rVV10 gives the hafnium titanium selenide Hf2TiSe6 (space group R-3) (-1.5% biaxial strain in the (0001) plane) (remark: without LO-TO splitting) a top optical phonon of 238 cm⁻¹.